Computed values

With HSE06+rVV10 on r2SCAN+rVV10 geometries, we obtain for single Zr atom on freestanding h-BN monolayer with a 21.8° tilt grain boundary of pentagon-heptagon (5-7) pairs containing N-N bonds (as adsorbed, incident from above, supercell with 96 atoms in the sheet) (remark: the cell has a second, opposite boundary) a highest filled level relative to the vacuum (on the atom's side) of -3.40 eV and a lowest empty level relative to the vacuum (on the atom's side) of -2.13 eV.